First-principles data

LaCoN3 [C2/m], (010) surface, 4.0 Å film; r²SCAN; surface energy 0.73 J/m2
Ca₈Sb₅Te [I-4], Sn substituting for Sb (site 1 of 2), on 1 of 10 sublattice sites; r²SCAN; substitution energy 1.58 eV
Ge2Si3 [C2/c], (001) surface, 12.4 Å film, hydrogen-capped; HSE; calculated band gap 1.72 eV
La2Ni3GaGe4 [P-4m2], neutral Ge-on-Ni antisite (4-fold site), 30-atom cell, from the pure elements; r2SCAN+rVV10; formation energy 0.70 eV
Ag2Al [P4/nmm], (100) surface, 5.7 Å film; MS-PBEl; density of states within about 0.2 eV of the Fermi level 0.314 states/eV per atom
TlMnCl3 [Pnma], (001) surface, 7.2 Å film; EV93; magnetic moment 1.00 μB/atom
SrCaGa₄O₈ [Imm2], neutral Sr-on-Ga antisite defect, 28 atoms per supercell, pure elements as reference; SevenNet-l3i5 (machine-learned potential); formation energy 0.96 eV
Cr₂Rh₃Zn(110) slab [P4/mmm], 6.3 Å thin film; GGA-PBEsol; surface energy 2.15 J/m2
Ta₂WCN₂ [P1], S substituting for N (site 2 of 2), on 1 of 12 sublattice sites; r²SCAN; lattice constant a 2.904 Å; lattice constant b 5.227 Å; lattice constant c 5.276 Å; mean distance from the doped site to its 5 nearest neighbours 2.323 Å; change in volume per atom 2.753 %
NbWSi2C4 [P3m1], neutral Si vacancy (site 1 of 2), 32-atom cell, from the pure elements; SevenNet-0 (machine-learned potential); formation energy 7.45 eV
CoGe₂(101) slab [I4/mcm], 7.5 Å thin film; HSEsol; work function 4.82 eV
Na₄InRh₃Se₈ [R-3m]; GGA-PBEsol; volume 21.0 Å³/atom